Calculated properties

Compound & Space group & Case & Theory & Remark & Result \\
\hline
Al₃Os₂ & #139 & unsupported 2.12-nm-thick nanosheet with (001) faces, made, slab of 15 atomic planes cleaved to leave Al 1.26 Å above the underlying Os plane on each face, conduction along [110] at 300 K & PBEsol + non-self-consistent spin-orbit coupling on rescaled r2SCAN geometries & not checked against measurements & conductance per unit width in the ballistic limit 14.1 G₀/nm; ballistic conductance per unit area 0.514 ×10¹⁵ S/m²; (G_bal/A)/(G_bal/A)_bulk 0.928; σ/σ_bulk (same constant τ) 1.13 \\
NbAs & #109 & unsupported 2.95-nm-thick nanosheet with (001) faces, made, 20-atomic-layer asymmetric slab, ordered H adsorption on the Nb-terminated top side at 8.3 × 10¹⁴ atoms/cm², 300 K, conduction along the high-conductance in-plane <100> axis & RPBE on rescaled r2SCAN geometries & not checked against measurements; functionals differ widely on its moments & conductance per unit width in the ballistic limit 9.04 G₀/nm; ballistic conductance per unit area 0.236 ×10¹⁵ S/m²; (G_bal/A)/(G_bal/A)_bulk 4.41; σ/σ_bulk (same constant τ) 3.47; ballistic conductance relative to the clean film along the same crystal direction 1.25 \\
ZrSi₂ & #63 & unsupported 3.96-nm-thick nanosheet with (010) faces, made, slab of 26 atomic planes cleaved to leave Si 2.14 Å above the underlying Zr plane on each face, conduction along [100] at 300 K & PBEsol + non-self-consistent spin-orbit coupling on rescaled r2SCAN geometries & not checked against measurements & conductance per unit width in the ballistic limit 16.5 G₀/nm; ballistic conductance per unit area 0.325 ×10¹⁵ S/m²; (G_bal/A)/(G_bal/A)_bulk 0.957; σ/σ_bulk (same constant τ) 0.776 \\
ZrAl₃ & #139 & unsupported 3.66-nm-thick nanosheet with (001) faces, made, D0_23, 25-layer slab, both surfaces Al-terminated, cut 2.14 Å above the underlying Al/Zr layer, T = 300 K, transport along [110] & PBEsol + non-self-consistent spin-orbit coupling on rescaled r2SCAN geometries & not checked against measurements & conductance per unit width in the ballistic limit 21.0 G₀/nm; ballistic conductance per unit area 0.446 ×10¹⁵ S/m²; (G_bal/A)/(G_bal/A)_bulk 1.03; σ/σ_bulk (same constant τ) 0.943 \\
NiSi2 & Fm-3m & free-standing 0.62 nm thick (111) film, 6 atomic layers, both faces Si-terminated and cut 0.78 Å above the next Ni layer, with 8 H atoms/nm² adsorbed in an ordered layer on the top face, 300 K, current along [10-1] & r2SCAN & not checked against measurements; magnetic here, unlike the bulk, perhaps spuriously & width-normalised ballistic conductance for a chemical potential shift of +0.2 eV 3.47 G₀/nm \\
PdSi & Pnma & free-standing 0.84 nm thick (100) film, 12 atomic layers, both faces Si-terminated and cut 0.97 Å above the next Pd layer, 300 K, current along [010] & PBEsol on rescaled r2SCAN geometries & not checked against measurements & width-normalised ballistic conductance for a chemical potential shift of -0.2 eV 5.99 G₀/nm; width-normalised ballistic conductance for a chemical potential shift of -0.1 eV 5.47 G₀/nm; width-normalised ballistic conductance for a chemical potential shift of +0.1 eV 5.54 G₀/nm; width-normalised ballistic conductance for a chemical potential shift of +0.2 eV 5.20 G₀/nm \\
Cu3Al & Pmmn & free-standing 1.26 nm thick (100) film, with the a axis shorter than b, 6 atomic layers, 300 K, current along [010] & r2SCAN & not checked against measurements & width-normalised ballistic conductance for a chemical potential shift of -0.2 eV 14.5 G₀/nm; width-normalised ballistic conductance for a chemical potential shift of -0.1 eV 14.3 G₀/nm; width-normalised ballistic conductance for a chemical potential shift of +0.1 eV 14.1 G₀/nm; width-normalised ballistic conductance for a chemical potential shift of +0.2 eV 14.9 G₀/nm \\
OsSi & #221 & unsupported 1.03-nm-thick nanosheet with (100) faces, made, conduction along [010] at 300 K, 7 layers of atoms, each face ending in silicon & RPBE on rescaled r2SCAN geometries & not checked against measurements; functionals differ widely on its moments & width-normalised ballistic conductance for a chemical potential shift of -0.2 eV 10.9 G₀/nm; width-normalised ballistic conductance for a chemical potential shift of -0.1 eV 11.4 G₀/nm; width-normalised ballistic conductance for a chemical potential shift of +0.1 eV 12.2 G₀/nm; width-normalised ballistic conductance for a chemical potential shift of +0.2 eV 10.8 G₀/nm \\
ScAl₂ & #227 & unsupported 0.65-nm-thick nanosheet with (111) faces, made, slab of 5 atomic planes cleaved to leave Al 1.64 Å above the underlying Sc plane on each face, conduction along [10-1] at 300 K & RPBE on rescaled r2SCAN geometries & not checked against measurements; very sensitive to the Fermi level & conductance per unit width in the ballistic limit 3.77 G₀/nm; ballistic conductance per unit area 0.441 ×10¹⁵ S/m²; (G_bal/A)/(G_bal/A)_bulk 0.828; σ/σ_bulk (same constant τ) 0.705 \\
Os & #194 & unsupported 0.65-nm-thick nanosheet with (0001) faces, made, 3 layers of atoms, upper face decorated with ordered oxygen adatoms (7.7 nm⁻²), J ∥ [1-100], T = 300 K & PBEsol on rescaled r2SCAN geometries & not checked against measurements & conductance per unit width in the ballistic limit 9.26 G₀/nm; ballistic conductance per unit area 1.11 ×10¹⁵ S/m²; (G_bal/A)/(G_bal/A)_bulk 0.978; σ/σ_bulk (same constant τ) 0.667; ballistic conductance relative to the clean film along the same crystal direction 0.753 \\
VSi2 & P6222 & free-standing 1.9 nm thick (0001) film, 9 atomic layers, 300 K, current along [11-20] & RPBE on rescaled r2SCAN geometries & not checked against measurements & width-normalised ballistic conductance for a chemical potential shift of -0.2 eV 8.01 G₀/nm; width-normalised ballistic conductance for a chemical potential shift of -0.1 eV 7.08 G₀/nm; width-normalised ballistic conductance for a chemical potential shift of +0.1 eV 7.75 G₀/nm; width-normalised ballistic conductance for a chemical potential shift of +0.2 eV 7.51 G₀/nm \\
AlOs & #221 & unsupported 0.42-nm-thick nanosheet with (110) faces, made, 2 atomic layers thick, [1-10] transport direction, T = 300 K & PBEsol + non-self-consistent spin-orbit coupling on rescaled r2SCAN geometries & not checked against measurements & width-normalised ballistic conductance for a chemical potential shift of -0.2 eV 6.11 G₀/nm; width-normalised ballistic conductance for a chemical potential shift of -0.1 eV 5.58 G₀/nm; width-normalised ballistic conductance for a chemical potential shift of +0.1 eV 4.82 G₀/nm; width-normalised ballistic conductance for a chemical potential shift of +0.2 eV 4.59 G₀/nm \\
Al3Sc & Pm-3m & free-standing 0.71 nm thick (111) film, 3 atomic layers, with 3.5 N atoms/nm² adsorbed in an ordered layer on the top face, 300 K, current along [10-1] & RPBE on rescaled r2SCAN geometries & not checked against measurements & width-normalised ballistic conductance for a chemical potential shift of +0.2 eV 3.12 G₀/nm \\
Al₂Pt & #225 & unsupported 1.88-nm-thick nanosheet with (110) faces, made, 9 atomic layers thick, [001] transport direction, T = 300 K & PBEsol on rescaled r2SCAN geometries & not checked against measurements & width-normalised ballistic conductance for a chemical potential shift of -0.2 eV 18.6 G₀/nm; width-normalised ballistic conductance for a chemical potential shift of -0.1 eV 18.1 G₀/nm; width-normalised ballistic conductance for a chemical potential shift of +0.1 eV 17.0 G₀/nm; width-normalised ballistic conductance for a chemical potential shift of +0.2 eV 16.9 G₀/nm \\
Co & #225 & unsupported 1.1-nm-thick nanosheet with (110) faces, made, 9 atomic layers thick, [1-10] transport direction, T = 300 K & RPBE on rescaled PBEsol geometries & not checked against measurements; a lower magnetic state may have been missed & conductance per unit width in the ballistic limit 19.2 G₀/nm; ballistic conductance per unit area 1.32 ×10¹⁵ S/m²; (G_bal/A)/(G_bal/A)_bulk 0.827; σ/σ_bulk (same constant τ) 0.838; ratio of majority-spin to total ballistic conductance 42 % \\
TaC & Fm-3m & free-standing 2.97 nm thick (111) film, 23 atomic layers, both faces Ta-terminated, 300 K, current along [10-1] & PBEsol on rescaled r2SCAN geometries & not checked against measurements & conductance per unit width in the ballistic limit 23.1 G₀/nm; ballistic conductance per unit area 0.606 ×10¹⁵ S/m²; (G_bal/A)/(G_bal/A)_bulk 0.560; σ/σ_bulk (same constant τ) 0.334 \\
TaP & #109 & unsupported 1.14-nm-thick nanosheet with (001) faces, made, non-symmetric slab, 8 layers of atoms, tantalum-terminated upper face decorated with ordered hydrogen adatoms (9 nm⁻²), at 300 K, current parallel to the more resistive <100> axis in the film plane & r2SCAN & not checked against measurements & width-normalised ballistic conductance for a chemical potential shift of -0.2 eV 4.71 G₀/nm; width-normalised ballistic conductance for a chemical potential shift of -0.1 eV 4.66 G₀/nm; width-normalised ballistic conductance for a chemical potential shift of +0.1 eV 3.66 G₀/nm; width-normalised ballistic conductance for a chemical potential shift of +0.2 eV 2.65 G₀/nm \\
Pt₂Si & #139 & unsupported 2.96-nm-thick nanosheet with (101) faces, made, slab of 27 atomic planes cleaved to leave Pt 0.82 Å above the underlying Si plane on each face, conduction along [1-1-1] at 300 K & RPBE on rescaled r2SCAN geometries & not checked against measurements & width-normalised ballistic conductance for a chemical potential shift of -0.2 eV 17.9 G₀/nm; width-normalised ballistic conductance for a chemical potential shift of -0.1 eV 18.1 G₀/nm; width-normalised ballistic conductance for a chemical potential shift of +0.1 eV 18.2 G₀/nm; width-normalised ballistic conductance for a chemical potential shift of +0.2 eV 18.9 G₀/nm \\
HfN & Fm-3m & free-standing 2.99 nm thick (111) film, 23 atomic layers, both faces Hf-terminated, 300 K, current along [10-1] & PBEsol + non-self-consistent spin-orbit coupling on rescaled r2SCAN geometries & not checked against measurements; a slightly lower magnetic state may exist & width-normalised ballistic conductance for a chemical potential shift of -0.2 eV 24.0 G₀/nm; width-normalised ballistic conductance for a chemical potential shift of -0.1 eV 24.9 G₀/nm; width-normalised ballistic conductance for a chemical potential shift of +0.1 eV 25.5 G₀/nm; width-normalised ballistic conductance for a chemical potential shift of +0.2 eV 27.0 G₀/nm \\
NbP & I41md & free-standing 0.66 nm thick (112) film, 6 atomic layers, unlike faces with the top one Nb-terminated, with 3.4 H atoms/nm² adsorbed in an ordered layer on the top face, 300 K, current along [11-1] & RPBE on rescaled r2SCAN geometries & not checked against measurements & conductance per unit width in the ballistic limit 1.97 G₀/nm; ballistic conductance per unit area 0.231 ×10¹⁵ S/m²; (G_bal/A)/(G_bal/A)_bulk 6.28; σ/σ_bulk (same constant τ) 3.70 \\
WSi2 & I4/mmm & free-standing 3.12 nm thick (001) film, 24 atomic layers, both faces Si-terminated and cut 1.29 Å above the next W layer, 300 K, current along [110] & PBEsol on rescaled r2SCAN geometries & not checked against measurements & conductance per unit width in the ballistic limit 8.73 G₀/nm; ballistic conductance per unit area 0.217 ×10¹⁵ S/m²; (G_bal/A)/(G_bal/A)_bulk 1.58; σ/σ_bulk (same constant τ) 1.22 \\
AlPt & #198 & unsupported 0.73-nm-thick nanosheet with (100) faces, made, thickness: 6 atomic layers, both terminations: Al/Pt, cut 0.92 Å above the next Al/Pt layer, top-face adsorbate: H (ordered, 4.2 atoms/nm²), T: 300 K, current: in-plane <100> axis of lower conductance & RPBE on rescaled r2SCAN geometries & not checked against measurements & conductance per unit width in the ballistic limit 3.29 G₀/nm; ballistic conductance per unit area 0.344 ×10¹⁵ S/m²; (G_bal/A)/(G_bal/A)_bulk 1.48; σ/σ_bulk (same constant τ) 1.28; ballistic conductance relative to the clean film along the same crystal direction 0.703 \\
MoSi₂ & #139 & unsupported 0.59-nm-thick nanosheet with (101) faces, made, 6-atomic-layer slab, both surfaces Si-terminated, unrelaxed spacing of 0.99 Å to the subsurface Mo layer, ordered N adlayer (7.4 atoms/nm²) on the top surface, T = 300 K, transport along [010] & PBEsol on rescaled r2SCAN geometries & not checked against measurements; partly reconstructed from the ideal cut; functionals differ widely on its moments & width-normalised ballistic conductance for a chemical potential shift of -0.2 eV 4.98 G₀/nm; width-normalised ballistic conductance for a chemical potential shift of -0.1 eV 4.71 G₀/nm; width-normalised ballistic conductance for a chemical potential shift of +0.1 eV 4.24 G₀/nm; width-normalised ballistic conductance for a chemical potential shift of +0.2 eV 4.86 G₀/nm \\
W₂N & #141 & unsupported 0.43-nm-thick nanosheet with (100) faces, made, 2 atomic layers thick, [010] transport direction, T = 300 K & r2SCAN & not checked against measurements & conductance per unit width in the ballistic limit 6.21 G₀/nm; ballistic conductance per unit area 1.12 ×10¹⁵ S/m²; (G_bal/A)/(G_bal/A)_bulk 1.27; σ/σ_bulk (same constant τ) 1.22 \\
TiSi₂ & #70 & unsupported 0.62-nm-thick nanosheet with (010) faces, made, 9-atomic-layer slab, a shortest and c longest, Si termination on both sides, each cut 0.72 Å above the next Ti plane, ordered N overlayer adsorbed on the top side at a coverage of 4.9 atoms nm⁻², T = 300 K, I ∥ [10-1] & r2SCAN & not checked against measurements; partly reconstructed from the ideal cut & conductance per unit width in the ballistic limit 2.66 G₀/nm; ballistic conductance per unit area 0.334 ×10¹⁵ S/m²; (G_bal/A)/(G_bal/A)_bulk 0.573; σ/σ_bulk (same constant τ) 0.224; ballistic conductance relative to the clean film along the same crystal direction 0.718 \\
TaSi₂ & #180 & unsupported 1.13-nm-thick nanosheet with (10-11) faces, made, 29-layer slab, Si-terminated on both sides, outermost Si–Si interlayer spacing 0.67 Å before relaxation, transport along [1-210] at 300 K & RPBE on rescaled r2SCAN geometries & not checked against measurements & conductance per unit width in the ballistic limit 3.71 G₀/nm; ballistic conductance per unit area 0.252 ×10¹⁵ S/m²; (G_bal/A)/(G_bal/A)_bulk 0.683; σ/σ_bulk (same constant τ) 0.340 \\
Ir & #225 & unsupported 3.95-nm-thick nanosheet with (110) faces, made, 29 atomic layers thick, [001] transport direction, T = 300 K & RPBE on rescaled r2SCAN geometries & not checked against measurements; a lower magnetic state may have been missed & width-normalised ballistic conductance for a chemical potential shift of -0.2 eV 61.8 G₀/nm; width-normalised ballistic conductance for a chemical potential shift of -0.1 eV 65.3 G₀/nm; width-normalised ballistic conductance for a chemical potential shift of +0.1 eV 69.3 G₀/nm; width-normalised ballistic conductance for a chemical potential shift of +0.2 eV 72.2 G₀/nm \\
TaN & #225 & unsupported 0.64-nm-thick nanosheet with (111) faces, made, conduction along [10-1] at 300 K, 5 layers of atoms, each face ending in tantalum & r2SCAN & not checked against measurements & conductance per unit width in the ballistic limit 5.92 G₀/nm; ballistic conductance per unit area 0.722 ×10¹⁵ S/m²; (G_bal/A)/(G_bal/A)_bulk 0.438; σ/σ_bulk (same constant τ) 0.198 \\
RhSi & #62 & unsupported 0.93-nm-thick nanosheet with (010) faces, made, 6 atomic layers thick, [100] transport direction, T = 300 K & PBEsol + non-self-consistent spin-orbit coupling on rescaled r2SCAN geometries & not checked against measurements & width-normalised ballistic conductance for a chemical potential shift of -0.2 eV 2.67 G₀/nm; width-normalised ballistic conductance for a chemical potential shift of -0.1 eV 2.30 G₀/nm; width-normalised ballistic conductance for a chemical potential shift of +0.1 eV 3.21 G₀/nm; width-normalised ballistic conductance for a chemical potential shift of +0.2 eV 3.42 G₀/nm \\
Mo2N & I41/amd & free-standing 1.12 nm thick (101) film, 18 atomic layers, both faces Mo-terminated and cut 0.94 Å above the next Mo/N layer, 300 K, current along [1-1-1] & PBEsol on rescaled r2SCAN geometries & not checked against measurements & width-normalised ballistic conductance for a chemical potential shift of -0.2 eV 5.32 G₀/nm; width-normalised ballistic conductance for a chemical potential shift of -0.1 eV 5.00 G₀/nm; width-normalised ballistic conductance for a chemical potential shift of +0.1 eV 6.41 G₀/nm; width-normalised ballistic conductance for a chemical potential shift of +0.2 eV 7.56 G₀/nm \\
WC & P-6m2 & free-standing 1.28 nm thick (0001) film, 9 atomic layers, both faces W-terminated, with 6.8 H atoms/nm² adsorbed in an ordered layer on the top face, 300 K, current along [1-100] & r2SCAN & not checked against measurements & conductance per unit width in the ballistic limit 6.43 G₀/nm; ballistic conductance per unit area 0.390 ×10¹⁵ S/m²; (G_bal/A)/(G_bal/A)_bulk 1.48; σ/σ_bulk (same constant τ) 1.24; ballistic conductance relative to the clean film along the same crystal direction 0.990 \\
Al₂Au & #225 & unsupported 3.12-nm-thick nanosheet with (111) faces, made, slab of 27 atomic planes cleaved to leave Al 0.87 Å above the underlying Au plane on each face, conduction along [1-21] at 300 K & r2SCAN & not checked against measurements & width-normalised ballistic conductance for a chemical potential shift of -0.2 eV 24.2 G₀/nm; width-normalised ballistic conductance for a chemical potential shift of -0.1 eV 22.7 G₀/nm; width-normalised ballistic conductance for a chemical potential shift of +0.1 eV 23.7 G₀/nm; width-normalised ballistic conductance for a chemical potential shift of +0.2 eV 22.1 G₀/nm \\